Relaxed structures from a DFT study of these cases:
- Sc in place of one Ta atom 1.3 Å below the Al-terminated Al3Ta(110) surface
- Sc in place of one Ta atom 4.0 Å below the Al-terminated Al3Ta(110) surface

They can include metastable forms, forms that only their symmetry keeps from distorting, and reference structures, such as a clean host or a free molecule. Many lattices were held, and may come from another functional. Learned potentials proposed many of the starting structures, and made any amorphous part.

A slab (42 Al, 1 Sc and 11 Ta atoms), relaxed in rev-vdW-DF2 with the first 18 atoms held:
54
Lattice="8.5481 0 0 -4.2741 8.1571 0 0 0 24.4" pbc="T T F"
Al 2.137 1.359 5.5
Al 6.411 1.359 5.5
Al -2.137 4.079 5.5
Al 2.137 4.079 5.5
Al -2.137 6.798 5.5
Al 2.137 6.798 5.5
Ta 0 0 6.859
Al 4.274 0 6.859
Al 0 2.719 6.859
Ta 4.274 2.719 6.859
Ta 0 5.438 6.859
Al 4.274 5.438 6.859
Al 2.137 1.359 8.219
Al 6.411 1.359 8.219
Al -2.137 4.079 8.219
Al 2.137 4.079 8.219
Al -2.137 6.798 8.219
Al 2.137 6.798 8.219
Ta 4.274 0.004 9.601
Ta 0 2.715 9.601
Al 4.275 2.722 9.587
Al 0 5.438 9.588
Ta 4.274 5.438 9.607
Al 4.274 8.154 9.587
Al 2.137 1.359 10.944
Al 6.411 1.359 10.944
Al 2.142 4.081 10.949
Al 6.406 4.081 10.949
Al -2.141 6.794 10.949
Al 2.142 6.795 10.949
Al 4.275 0.002 12.307
Al 0.001 2.717 12.307
Ta 4.274 2.726 12.301
Ta 0 5.438 12.298
Ta 4.274 8.149 12.301
Al 4.275 5.438 12.357
Al 2.138 1.359 13.634
Al 6.412 1.359 13.634
Al 2.139 4.067 13.667
Al 6.41 4.067 13.667
Al -2.138 6.808 13.667
Al 2.139 6.808 13.667
Ta 4.274 0.006 15.001
Ta 0 2.712 15.001
Al 0 5.438 15.136
Sc 4.274 5.438 15.207
Al 0 0.011 15.251
Al 4.275 2.708 15.251
Al 2.138 1.359 16.273
Al 6.412 1.359 16.273
Al -2.051 4.059 16.355
Al 2.051 4.058 16.355
Al -2.051 6.818 16.355
Al 2.051 6.817 16.355

A slab (42 Al, 1 Sc and 11 Ta atoms), relaxed in rev-vdW-DF2 with the first 18 atoms held:
54
Lattice="8.5481 0 0 -4.2741 8.1571 0 0 0 24.4" pbc="T T F"
Al 2.137 1.359 5.5
Al 6.411 1.359 5.5
Al -2.137 4.079 5.5
Al 2.137 4.079 5.5
Al -2.137 6.798 5.5
Al 2.137 6.798 5.5
Ta 0 0 6.859
Al 4.274 0 6.859
Al 0 2.719 6.859
Ta 4.274 2.719 6.859
Ta 0 5.438 6.859
Al 4.274 5.438 6.859
Al 2.137 1.359 8.219
Al 6.411 1.359 8.219
Al -2.137 4.079 8.219
Al 2.137 4.079 8.219
Al -2.137 6.798 8.219
Al 2.137 6.798 8.219
Al 0.002 0 9.575
Ta 4.274 0 9.611
Ta 0 2.709 9.624
Al 4.275 2.719 9.591
Al 0.001 5.439 9.591
Ta 4.274 5.448 9.624
Al 2.151 1.37 10.948
Al 6.398 1.371 10.948
Al -2.122 6.786 10.948
Al 2.123 6.786 10.948
Al -2.137 4.078 10.955
Al 2.138 4.078 10.954
Al 4.278 0 12.333
Al 0.002 2.736 12.337
Ta 4.274 2.72 12.311
Ta 0 5.437 12.311
Al 4.275 5.422 12.337
Sc 0 0 12.354
Al 2.167 1.377 13.672
Al 6.383 1.378 13.673
Al -2.136 4.078 13.663
Al 2.138 4.078 13.662
Al -2.108 6.779 13.672
Al 2.109 6.778 13.672
Ta 0 2.703 15.04
Ta 4.274 5.454 15.04
Ta 4.275 0 15.051
Al 4.274 2.732 15.23
Al 0.001 5.425 15.231
Al 0 0 15.35
Al 2.152 1.366 16.316
Al 6.398 1.365 16.316
Al -2.136 4.079 16.3
Al 2.138 4.078 16.3
Al -2.122 6.791 16.316
Al 2.124 6.791 16.316
